DFT results

tetragonal Pb₆CdSe₇ [I4/mmm, #139], (110) biaxial strain, ε = -0.5% by PBEsol => calculated bandgap 0.27 eV
LaIrZn [P-6m2] by optB88-vdW => calculated bandgap 0.00 eV
hexagonal K₃Sb by PBEsol => calculated bandgap 0.42 eV [observed: band gap = 1.1 eV (hexagonal, n-type photocathode)]
monoclinic Pb₅SnTe₆ [C2/m, #12], (100) biaxial strain, ε = +2.25% by HSE06 => calculated bandgap 0.75 eV
Nb2S [P4/nmm], +1% uniaxial strain along [110] by HSEsol => calculated bandgap 0.00 eV
cubic Rb₂NbMnF₆ [Fm-3m, #225] by HSE06 => calculated bandgap 2.01 eV
Cu2HgGeS2Te2 [C2], -1% biaxial strain in the (010) plane by HISS => calculated bandgap 1.16 eV
orthorhombic CSe₂ [Cmce, #64], under an applied pressure of 6 GPa by rVV10 => calculated bandgap 0.62 eV